Calculated properties

Formula	Case	Functional	Remark	Result
surface reaction Al(N(CH₃)₂)3I(ads) → Al(N(CH₃)₂)3(ads) + I(ads) on aluminum-terminated γ-TiAl(110)	-	harmonic transition-state theory on rev-vdW-DF2	this method missed its lab check on barriers	log10 of the forward rate constant in s⁻¹ at 200 °C 4.9; log10 of the forward rate constant in s⁻¹ at 300 °C 6.4; log10 of the forward rate constant in s⁻¹ at 400 °C 7.5; log10 of the reverse rate constant in s⁻¹ at 300 °C, per site at unit coverages 3.4
fcc Ir(111) under a thin melt-quenched Ta layer	layer of 26 atoms per nm², mean of 2 samples, 102 Å² surface cell	DFT-r2SCAN	a learned potential made the layer	average Ir-Ta bonding distance, added atoms to substrate atoms 2.85 Å
Ta-for-Zr substitution in a freestanding 1T-phase ZrSe₂ monolayer	-	r2SCAN+rVV10	such values missed their lab check	(0/+1) charge transition level above the VBM 0.57 eV; (0/+1) charge transition level below the CBM 0.27 eV; Fermi-level position of the +1/0 charge-state transition, with the vacuum level as zero -5.42 eV; (-1/0) charge transition level above the VBM 0.90 eV; (-1/0) charge transition level below the CBM -0.06 eV; Fermi-level position of the 0/-1 charge-state transition, with the vacuum level as zero -5.08 eV
second transition state in the aqueous cleavage of the Si-O bond of Si(OH)-O at a corner of the cage Si4O6, whose other corners bear H (a cluster model of SiO2) by HF2⁻	3 further explicit waters, etchant at 1 mol/L, associative path; at this point: Si-O breaks	ωB97M-V/SMD//B3LYP-D4	-	Wiberg bond index of the Si–O bond to the leaving group 0.25; IAO partial charge of the central Si 1.94 e; leaving O atom charge (IAO) -1.05 e
Pca2₁ ZrO₂ with 6.25% Ge on the cation sites	(111)-oriented film at -2% biaxial strain, single Zr₃₀Ge₂O₆₄ special quasirandom structure, lowest unconstrained polarization-switching path found for 32 formula units	r2SCAN+rVV10	not checked against measurements; the path passes a structure below both polar states; its saddle is one of uniform reversal	ferroelectric switching energy barrier 0.4 meV per formula unit
a-ZrO₂/a-Al₂O₃ stack	Zr atom (bonded to 7 O at 2.02 to 2.28 Å; 3.0 Å from the defect's centre; 3.2 Å into the amorphous ZrO2 from the interface) at an O vacancy (charge +2; 1.7 Å into the amorphous ZrO2 from the interface) in a stack	HSE06 ΔSCF	atoms' shifts narrowly missed their lab check; one small model of the interface; includes a wider rearrangement of the stack	defect-induced shift in the Zr 3d binding energy of the same atom 0.38 eV
the transition state of the gas-phase ligand exchange MoI4 + SiH2Cl2 → MoClI3 + SiH2ClI	triplet path	ωB97X-D3(BJ)	-	magnitude of the imaginary wavenumber 122 cm⁻¹; overall charge on the first reactant's atoms by Hirshfeld (stockholder) partitioning 0.10 e; total spin population on the atoms of the first reactant 1.93
amorphous In-Ga-Zn oxide (In:Ga:Zn = 1:1:4)	O atom (bonded to 1 Ga and 2 Zn; 3.25 Å from the defect) at an O vacancy (charge 0; the missing O was bonded to 1 Ga and 2 Zn; nearest metals Zn at 1.5 Å, Ga at 1.6 Å, Zn at 1.8 Å, Zn at 3.4 Å and In at 3.6 Å)	LAK on r2SCAN geometries	such values missed their lab check; a learned potential made the glass	¹⁷O quadrupole coupling constant (C_Q) 5.14 MHz
the gas-phase ion-pair formation e⁻ + SbHCl2 → SbCl2⁺ + H⁻ + e⁻	-	B2GP-PLYP-D3(BJ)//ωB97X-D3(BJ)	not checked against measurements	0 K thermochemical threshold energy 10.28 eV
gas-phase dissociative ionization e⁻ + ZnCl(NMe2) → ZnCl + NMe2⁺ + 2 e⁻	-	ωB97M-V//ωB97X-D3(BJ)	not checked against measurements; unsure, as CCSD(T) disagrees; a ground state's spin is unsure; the ion is taken intact, though it has a lower isomer	0 K thermochemical threshold energy 11.64 eV
Langmuir–Hinshelwood step MoO₂F₂* + AlH₂* → AlH₂F* + MoO₂F* on Mo(110)	-	harmonic transition-state theory on r2SCAN+rVV10//rev-vdW-DF2	the same calculation in rev-vdW-DF2 missed its lab check on barriers; a lower path, on which other bonds change too, may exist	common logarithm of the rate constant of the forward reaction in s⁻¹ per site, at 200 °C and unit coverages 7.2; common logarithm of the rate constant of the forward reaction in s⁻¹ per site, at 300 °C and unit coverages 8.1; common logarithm of the rate constant of the forward reaction in s⁻¹ per site, at 400 °C and unit coverages 8.7; log10 of the reverse rate constant in s⁻¹ at 300 °C, per site at unit coverages -2.2
Cl-terminated Si(001)-(2×1) under +1.5% biaxial strain	reaction Sn (second layer) + Si (top layer) → Sn (top layer) + Si (second layer) (direct exchange between the top two layers; the two bonded atoms swap places directly, with no adatom or vacancy to help), 2.44 nm² surface cell	HSE06-D3(BJ)//r2SCAN+rVV10	not checked against measurements	forward activation energy 3.49 eV; activation energy of the reverse reaction 3.42 eV